DFT results

Compound, Symmetry, Case, Functional, Remark, Result, expt.
Ge, P43212, -, GGA-PBEsol, -, calculated VBM–CBM gap 0.38 eV, -
LaOI, P4/nmm, -, PBE+D3(BJ), -, lattice parameter a 4.139 angstrom; lattice constant c 8.985 angstrom; volumetric mass density 6.081 g/cm^3; average nearest-neighbour interatomic distance 2.747 angstrom, "a = 4.144, c = 9.126 Å (PbFCl type)"
trigonal InGaS₂, P3̄m1, -, GW (G0W0 from PBE), -, calculated VBM–CBM gap 1.93 eV, -
tetragonal ZnMgO₂, P4/nmm, -, GGA-PBE, -, volumetric mass density 3.428 g/cm^3; average nearest-neighbour interatomic distance 2.061 angstrom; lattice parameter a 2.914 angstrom; average distance from the Zn site to its 5 nearest neighbors 2.106 angstrom, -
vacancy-ordered double perovskite K2PtBr6, Fm-3m, at 2 GPa, GGA-PBE, doubtful, orientationally averaged effective hole mass (harmonic average) 0.997 m_e, -
CdZnS2, P-4m2, +0.5% biaxial strain in the (110) plane, GGA-PBE, without LO-TO splitting, highest phonon wavenumber at q = 0 (without LO–TO splitting) 291 cm⁻¹, -
VMoSeTe₃, -, "nanosheet, +1.2% in-plane biaxial strain", GGA-PBE, -, electronic density of states near the Fermi level (within about 0.2 eV) 0.477 states/eV per atom; spin polarization P close to the Fermi level -27.32 %; largest on-site spin moment 0.741 μB, -
monoclinic Si₅GeN₈, Pm, -, PET-MAD-S 1.6 (machine-learned potential), -, average volume per atom 10.7 A^3/atom, -